According to r²SCAN, interstitial N in rhombohedral BaTiO3 [R3m] (remark: the spin is unsure; a lower state may be missing) has a no. of unpaired e⁻ (charge +5) of 0.0, a no. of unpaired e⁻ (charge +3) of 0.0, a no. of unpaired e⁻ (charge +2) of 1, a no. of unpaired e⁻ (charge 0) of 1, a no. of unpaired e⁻ (charge -1) of 0.0 and a m_loc(N), q = +2, PAW-sphere projection of 0.46 Bohr magnetons.

At the r²SCAN on HSE06 geometries level, a Ti–Si defect pair (Ti_{Hf}–Si_{Hf}) in HfSiO₄ [I4₁/amd] (charge +1, spin 1/2, about C1 symmetry, nucleus: O with 1 Si at 1.56 Å and 1 Hf at 2.01 Å, 2.63 Å from the atom with the most spin) (remark: in a test radical the isotropic part was over 25% off the all-electron value) shows an isotropic hyperfine interaction with the oxygen-17 nucleus of -9.47 MHz and a ¹⁷O anisotropic hfi parameter (A∥ − a)/2 of -12.7 MHz.

According to PW6B95-D3(BJ)//ωB97X-D3(BJ), the gas-phase conversion of BCl₂NH₂ to BCl(NH₂)₂ via protonolysis by NH₃ with release of HCl (remark: the same calculation in ωB97M-V missed its lab check on activation energies) has a Δ‡H at 298 K (singlet PES, referenced to separated reactants) of 36.2 kJ mol⁻¹.

At the r²SCAN+rVV10 level, the 8-formula-unit perovskite CaTiO₃ cell containing 2 Gd in place of Ca and 1 vacant Ca site (lowest-energy configuration found, zero stress, space group Pm) (remark: not checked against measurements) shows a maximum displacement d_max of O from its ideal site of 0.51 Å.

At the HSE06 level, a Mo-on-Ga substitution (Mo_{Ga}) in zinc blende GaAs (spin-polarized, total moment 2 μB at charge state +1 and 1 μB at charge state 0) (remark: the spin is unsure; such energies were too low in their lab check) shows a vertical luminescence energy for conduction-band electron capture, initial defect charge +1 of 0.48 eV, a vertical photoionisation energy for electron release from charge state 0 of 0.63 eV, a classical (Franck-Condon) emission energy for radiative hole capture at charge 0 of 0.72 eV and a vertical optical ionization energy, hole to the valence band, initial charge state +1 of 0.87 eV.

At the HISS level, low-density a-InGaZnO₄ (5.53 g/cm³) with interstitial O (where the defect of charge 0 is a peroxide species, first O coordinated to Ga at 1.94 Å and In at 2.19 Å, second to Ga at 2.02 Å and In at 2.14 Å, EF at the bottom of the conduction band, with respect to 1/2 O₂) (remark: a learned potential made the glass; not checked against measurements, and a related check on crystals missed; a single hole may be bound too weakly; one site in one model) shows a charged-state formation energy (q = -1) of 0.01 eV.

According to r²SCAN on r²SCAN+rVV10 geometries, an O atom (in C2H7O3Si; bonded to H and O; accepting an H bond from O, donating an H bond to O) of the adsorbed product of the step O-SiHMe2* + O3 → O-SiMe2(OOOH)* (earlier: SiH2Me2 binds at O-H and loses H as H2) on α-cristobalite SiO2(101) with 4.9 single silanols per nm² (coverage 0.61 per nm²) (remark: the product may have lower forms) has a ground-state QTAIM charge of O of -0.64 e.

According to RPBE at r²SCAN's lattice, an O–P defect pair (Oᵢ–P_{Si}) in β-Si₃N₄ (charge state 0, Cs symmetry) has an O-P bond distance at the defect site of 1.502 Å.

According to PBEsol on r²SCAN geometries, Au substituting for Mo in amorphous Mo₂C (unweighted average over sites) (remark: not checked against measurements; a learned potential made the glass) has a substitution energy relative to bulk Au and bulk Mo of 1.25 eV.

At the r²SCAN ΔSCF on r²SCAN+rVV10 geometries level, a C atom (in C6H14N; bonded to 3 H and C; one of 4 alike) of the adsorbed product of the step SiH3* → SiH2* + H* (earlier: SiH3(NiPr2) dissociates at its bond to NiPr2) on bare wurtzite ZnO(10-10) (coverage 0.75 per nm²) (remark: not checked against measurements; the product may have lower forms) shows a chemical shift ΔEb of the carbon 1s binding energy relative to carbon bonded to 3 hydrogen atoms and to carbon in SiH₃(NiPr₂) vapour of -1.03 eV, an initial-state C 1s CLS vs. C with 3 H and one C as nearest neighbors in SiH₃(NiPr₂) vapor of 0.14 eV and a core-hole screening contribution to the C 1s binding energy shift with respect to C bound to 3 H and another C in gaseous SiH₃(NiPr₂) of -1.17 eV.

At the r²SCAN+rVV10//rev-vdW-DF2 level, BHF on Ir(100) (remark: the same calculation in rev-vdW-DF2 missed its lab check; some starts fell apart, so it may be short-lived) shows a formation energy taking BH₃(g), HF(g) and H₂(g) as reference states of -2.79 eV.

According to r²SCAN, a periodically ordered alloy containing 1 Ga_Mo per 16 Mo lattice sites in Mo [Im3̄m] (charge-neutral Mo₁₅Ga cell with Pm-3m symmetry, uniaxial tensile loading along [100], all other stress components relaxed to zero) has a transverse strain along [010] at 15% tensile strain of -4.5 % and a transverse strain along [010] at 17.5% tensile strain of -5.7 %.

At the detailed balance with unit sticking on optB88-vdW//rev-vdW-DF2 level, cyclo[CH2CH2CH2CHCH] adsorbed on Hf/N-terminated HfN(100) (remark: the same calculation in rev-vdW-DF2 missed its lab check on binding energies) shows a log10(kd/s⁻¹) for desorption at 200 °C of 3.5, a log10(kd/s⁻¹) for desorption at 300 °C of 6.0 and a log10(kd/s⁻¹) for desorption at 400 °C of 7.7.

At the rev-vdW-DF2 level, an ordered monolayer of the carboxylic acid C7H5F9O2 (R-COOH → RCOO* + ½ H2, R = 1H,1H,2H,2H-perfluorohexyl) on bare Rh(111) substrate (Γ = 2.3 molecules nm⁻², 1/cell) (remark: this kind of calculation missed its lab check; such tilts were far too large) shows a tail-group tilt (from surface normal) of 64 degrees.

According to harmonic transition-state theory on optB88-vdW//rev-vdW-DF2, the CH₃CH₂C* → CH₃CHC* + H* step on the (001) face of Al/Cu-terminated η2-CuAl, indexed with b < c < a (remark: the same calculation in rev-vdW-DF2 missed its lab check on barriers) has a log10 kf(200 °C) in s⁻¹ of 2.4, a log10 kf(300 °C) in s⁻¹ of 4.2, a log10 kf(400 °C) in s⁻¹ of 5.5 and a common logarithm of the rate constant of the back reaction in s⁻¹ per site, at 300 °C and unit coverages of 4.4.

At the RPBE//r²SCAN+rVV10 level, the ligand transfer F* + Hhfac → hfac* + HF, which hands hfac to a top Ca atom (originally bonded to 7 F) on CaF₂(111) (surface area of 1.52 nm² per cell) (remark: not checked against measurements) shows an adsorption energy of the reactant in the initial state, negative when bound of 0.49 eV and an overall reaction energy, separated reactants to separated products of 1.06 eV.